First-principles data

β-Si₃N₄, O–C complex (Oᵢ–C_N), charge +2, spin 1/2, on the N site with 3 Si at a mean 1.73 Å, about C1 symmetry, nucleus: N with 3 Si at 1.70 to 1.77 Å, 2.87 Å from the atom with the most spin by PBEsol on HSE06 geometries -> ¹⁴N Fermi contact hyperfine constant 6.88 MHz, ¹⁴N dipolar HFCC A_dip (A∥ = A_iso + 2A_dip) 2.04 MHz, e²Qq/h (¹⁴N) -2.01 MHz, N↑ − N↓ in the atom's Voronoi cell 0.042 electrons
otherwise H-covered (0001) surface of 4H-SiC, reaction SiH4(g) → SiH3* + H* (dissociative adsorption) at two neighbouring top atoms (bare Si and bare Si), 0.98 nm² cell by RPBE//r2SCAN+rVV10 (remark: not checked against measurements; its electronic state is in doubt) -> reaction energy from separated reactants to product -2.37 eV
a 2-atom Sn cluster on Co(0001), lowest form found, unreacted with the surface by RPBE (remark: the same calculation in r2SCAN+rVV10 missed its lab check) -> −E_form per atom of the adsorbed cluster, relative to isolated adatoms (positive = stable) 0.11 eV, detachment energy of one atom to an isolated adatom 0.22 eV, E_b/n relative to isolated gas-phase atoms (positive = bound) 3.49 eV
nitrided SiO2 on the polar faces of 4H-SiC, O atom (bonded to 2 Si at 1.63 to 1.64 Å with an angle of 155°; 2.6 Å from the defect's centre; 5.4 Å into the amorphous SiO2 from the interface at the Si face (0001) of 4H-SiC) at an O vacancy (charge 0; 4.6 Å into the amorphous SiO2 from the interface at the Si face (0001) of 4H-SiC) in a stack by PBEsol ΔSCF on HSE06 geometries (remark: atoms' shifts narrowly missed their lab check; one small model of the interface) -> O 1s XPS peak shift toward higher binding energy from the average position inside the amorphous SiO₂ before the defect is introduced -0.28 eV, initial-state part of ΔE_B(O 1s) w.r.t. the mean E_B of interior sites in amorphous SiO₂ with the defect absent -0.01 eV, final-state term in ΔE_B(O 1s), taking the interior mean of the defect-free amorphous SiO₂ as zero -0.27 eV
AlCl₃ on clean amorphous InGaZnO₄, coverage 0.86 per nm², intact by rev-vdW-DF2//r2SCAN+rVV10 (remark: not checked against measurements; one small patch, and a learned potential made the glass; counts from the monomer, though the vapour can be largely dimers) -> adsorption energy, negative when adsorption is favourable -3.36 eV
a-Al₂O₃ with a surface OH coverage of 7.2 per nm², reaction Ru(tmm)(CO)3 → Ru(tmm)(CO)2* + CO (Ru(tmm)(CO)3 = tricarbonyl(trimethylenemethane)ruthenium) at a full inhibitor layer of (dimethylamino)trimethylsilane (bound by SiMe3(NMe2) + H* → SiC3H9* + C2H7N; 2.7 per nm²), less one molecule per cell,, 1.11 nm² cell by optB88-vdW//r2SCAN+rVV10 (remark: not checked against measurements; one patch of a glass that a learned potential made; the slab has a lower form) -> energy of the transition state with respect to the separated reactants 0.74 eV, activation energy from the adsorbed state 1.69 eV, ΔE‡ shift of the TS level by the inhibitor (inhibited − uninhibited, best site on each) 0.17 eV, energy of the adsorbed products relative to the separated reactants 0.73 eV, E(separated products) − E(separated reactants) 0.86 eV
reaction of SnCl₄ with HCOOH to form Sn(HCOO)Cl₃ and HCl in the gas phase by ωB97X-D3(BJ) -> Sn-O distance (new bond, first product) 2.08 Å, Mayer bond order between the newly bonded Sn and O atoms in the first product 1.04, q_Sn (Hirshfeld, product 1) 0.61 e, newly formed H–Cl bond distance in product 2 1.28 Å, MBO of the newly formed H–Cl bond in product 2 0.99
the third transition state in the aqueous cleavage of the Ge-Si bond of GeH(SiH3)F-SiH3 (a cluster model of SiGe) by water, 3 further explicit waters, in pure water, associative path; at this point: 2 H transfers by B3LYP-D4/C-PCM -> Ge–Si distance to the leaving group 4.125 Å, absolute value of the imaginary frequency 1054 1/cm
zinc-blende GaAs (space group F-43m), W on Ga's site, charge +1, 2 unpaired electrons, no free-carrier scattering by r2SCAN + T-matrix and Boltzmann transport (remark: this method missed its lab check on dopants that give free carriers; the defect's scattering is probably a little low; leaves out scattering by the defect's spin or reorientation) -> critical defect concentration for a 10% drop in κ_L at room temperature 1.3e+19 cm⁻³, critical defect concentration for a 50% drop in κ_L at room temperature 1.8e+20 cm⁻³
bond scission of adsorbed CH₂CHCHC that gives CHCHCHC* and H* on rhodium (211) by rev-vdW-DF2 (remark: this method missed its lab check) -> activation barrier relative to the adsorbed reactant 0.59 eV
cyclo[C(CHCH₃)CCHCHCH]* + O* → cyclo[C(CHCH₂)CCHCHCH]* + OH* on Ru(101̄5) by rev-vdW-DF2 (remark: not checked against measurements) -> ΔE_r (each adsorbed species calculated separately) -0.23 eV
Si0.5Ge0.5(100)-(2×1), with one H on each dimer atom, after replacing 6.5 H per nm² by Br, reaction H(surface) + 1/2 Br2(g) → Br(surface) + 1/2 H2(g), 1.23 nm² cell by RPBE//r2SCAN+rVV10 (remark: r2SCAN+rVV10 missed its lab check on metals; one random arrangement of the alloy) -> avg. reaction energy, zero to current coverage -1.03 eV
gas-phase reaction Al(hfac)I2 → Al(hfac)I + I, hfac: hexafluoroacetylacetonate by RPBE//PBE0-D3(BJ) (remark: not checked against measurements) -> Δ_rH(298 K) 252.8 kJ mol⁻¹
Na–Hg pair (neutral atoms, isolated), lowest electronic state found, classical scattering by the repulsive part of the potential, by centre-of-mass energy by scalar-relativistic ωB97M-V (remark: not checked against measurements) -> diffusion cross-section Q⁽¹⁾ at E = 100 eV 3.92 Å², diffusion cross-section Q⁽¹⁾ at E = 300 eV 2.33 Å², diffusion cross-section Q⁽¹⁾ at E = 1000 eV 1.19 Å², diffusion cross-section Q⁽¹⁾ at E = 3000 eV 0.592 Å²
H-passivated Si(110) surface with one H bonded to each top-layer Si, band of the bend of SiH bonded to three Si (8 modes per cell) at the reacting site after the step Si-H* + MoO2Cl2 → Si-MoO2Cl* + HCl, 1.3 nm² cell by rev-vdW-DF2 (remark: not checked against measurements; the product may have lower forms) -> per-cell infrared absorption intensity for light polarized normal to the surface 4.1 km/mol
NiAl (space group Pm3̄m), step along [011] on the Al-terminated (100) surface, unreconstructed, one layer high, from the vicinal (2 -1 1) surface with terraces 4.0 Å wide, third lowest-energy edge termination in PBEsol at midway chemical potentials, whose least coordinated atom is Al with 4 neighbours, with 1 more Al atom per period than the crystal and its terraces would have by GGA-PBEsol (remark: the same calculation in r2SCAN+rVV10 missed its lab check) -> step-edge formation energy per repeat (Δμ at the centre of the window between the elemental limits) 1394 meV, ledge energy per unit length at the centre of the chemical potential window set by the pure elements 344.3 meV/Å, ledge energy per edge period in equilibrium with a pure nickel reservoir 2073 meV, ledge energy per edge period in equilibrium with a pure aluminum reservoir 715 meV
a-SiO₂ with a surface OH coverage of 4.1 per nm², reaction O-[C2H6ClSi]* + Ru(EtCp)2 → O-Ru(EtCp)* + [C2H6ClSi]EtCp (Ru(EtCp)2 = bis(ethylcyclopentadienyl)ruthenium) at a full inhibitor layer of dichlorodimethylsilane (bound by SiMe2Cl2 + H* → SiC2H6Cl* + HCl; 2.8 per nm²), less one molecule per cell,, 1.45 nm² cell by HSE06-D3(BJ)//r2SCAN+rVV10 (remark: not checked against measurements; one patch of a glass that a learned potential made; the slab has a lower form) -> E(separated products) − E(separated reactants) 3.27 eV
W5Si3 (space group I4/mcm), (100) top surface, current in that plane and perpendicular to [001], single crystal with fully diffuse surfaces by r2SCAN + a Boltzmann size-effect model (remark: not checked against measurements; its bulk resistivity comes from a calculation that missed its lab check) -> 295 K resistivity of a 5 nm-thick film 64.1 μΩ cm, 295 K resistivity of a 10 nm-thick film 53.9 μΩ cm, 295 K resistivity of a 20 nm-thick film 49.1 μΩ cm
gas-phase reaction Ga(acac)3 + H2O → Ga(OH)(acac)2 + Hacac, acac: acetylacetonato by ωB97M-V//PBE0-D3(BJ) (remark: not checked against measurements) -> ΔH_rxn at 298 K 63.6 kJ mol⁻¹, Gibbs energy change on reaction at 298 K and 1 bar 44 kJ mol⁻¹, Gibbs energy change on reaction at 500 K and 1 bar 30 kJ mol⁻¹, Gibbs energy change on reaction at 700 K and 1 bar 15 kJ mol⁻¹
the gas-phase reaction ZnMe2(OMe2) → ZnMe2 + Me2O by ωB97M(2)//PBE0-D3(BJ) (remark: not checked against measurements) -> bond-breaking enthalpy at 298 K 25.8 kJ mol⁻¹
bcc Nb, Cd at a substitutional site (Cd_Nb) by RPBE (remark: the same calculation in PBEsol missed its lab check) -> one third of the trace of the isotropic elastic dipole tensor, Tr(P)/3 (positive if the defect expands the lattice) 2.6 eV
the gas-phase dissociative electron attachment e⁻ + AlCl(SMe) → AlCl⁻ + SMe by r2SCAN-D4//ωB97X-D3(BJ) (remark: not checked against measurements) -> thermochemical threshold at 0 K 1.71 eV
gaseous CH2NH2⁺, singlet, cation of: aminomethyl radical by ωB97X-D3(BJ) -> C-H bond distance 1.087 Å, d(C–N) 1.272 Å, N-H bond distance 1.018 Å
amorphous multicomponent oxide with In, Ga and Zn cations in a mole ratio of 1:1:4, O atom (neighbours Zn at 1.96 Å (which has 4 O), In at 2.07 Å (5 O), In at 2.08 Å (5 O)), defect-free, quenched sample 4 by HSE06 ΔSCF on r2SCAN geometries (remark: not checked against measurements; a learned potential made the glass) -> XPS chemical shift ΔE_b of the O 1s level relative to its mean in the defect-free film -0.26 eV